Simulation summary

GGA-PBEsol gives a neutral Ti_Te center in Ti4BTe2 (I4/m) (28-atom supercell, referenced to the pure elements) a defect formation energy of 2.49 eV.

r2SCAN+rVV10 gives W2Sn2Te5S3 (P1) an enthalpy of formation of -0.12 eV atom⁻¹.

HSE06 hybrid DFT gives Nb8Ni (I4/mmm) an enthalpy of formation of -0.02 eV atom⁻¹.

HSE06 hybrid DFT predicts that a (0 1 0)-oriented AgBi2O3F surface (P2_1/m) (5.3 Å thick) has a calculated VBM–CBM gap of 3.15 eV.

r2SCANh predicts that LaY2In3Se6 (C2/m) (remark: doubtful: it includes the strain energy of another functional's geometry) has an excess enthalpy over a mechanical mixture of R-3m YInSe2 and R-3m LaInSe2 of 4.356 meV per atom.

HSE06 hybrid DFT predicts that Li4IrO4 (I4/m) (remark: not the ground state; doubtful: two programs disagree under PBEsol) has a calculated VBM–CBM gap of 2.04 eV.

MACE-MPA-0 (machine-learned potential) gives Pd2NiAu (R-3m) a bulk modulus of 154 GPa.

r2SCAN meta-GGA gives a Sr_Zr center (8-fold site) in Zr5Ge3 (P6_3/mcm) (substituted fraction x = 1/20) a substitution energy E_sub of 2.90 eV.

GGA-PBEsol gives the (10-10) surface of Sr3AuIn3Ge2 (P-62m) (19.6 Å film) a N(E) within ~0.2 eV of EF of 0.348 states/eV per atom.

HSE06 hybrid DFT gives a (1 1 0)-oriented Ba3Au3Ag2 surface (Cmcm) (8.8 Å thick) (remark: doubtful: it includes the strain energy of another functional's geometry) a γ_surf of 0.54 J/m2.

PET-OMat-S (machine-learned potential) gives SbP3 (R3) an average volume per atom of 23.2 Å3/atom.

optB86b-vdW gives a (1 1 0)-oriented lanthanum antimonide surface (P4/mmm) (8.8 Å thick) an electron work function of 3.63 eV.